Simulation summary

Task: estimate the r2SCAN result for BaRh2Ge2 [I4/mmm].
Answer: modulus of rigidity 43 GPa and tensile modulus 108 GPa